DFT results

When Pt(CH3)3Cp adsorbed on Si-terminated PtSi(011) (axes b < a < c) precovered with 5.7 I per nm² (simulation cell of 1.58 nm² in the surface plane) is calculated with rev-vdW-DF2, the longest Pt-C bond length in the adsorbate is 2.37 Å and the longest C–C bond in the adsorbed species is 1.44 Å.